Calculated properties

At the LAK + Boltzmann transport with a constant mean free path level, Li2Sn5 in P4/mbm (r2SCAN structure) (remark: the same calculation in r2SCAN missed its lab check; a component's sign depends on the scattering that is assumed) shows a weak-field ordinary Hall coefficient at 295 K with the magnetic field along the a axis of 0.473 ×10⁻¹⁰ m³/C, a weak-field ordinary Hall constant at 295 K for a c-axis field (positive if hole-like) of -0.263 ×10⁻¹⁰ m³/C and an orientationally averaged weak-field ordinary Hall coefficient at 295 K of 0.228 ×10⁻¹⁰ m³/C.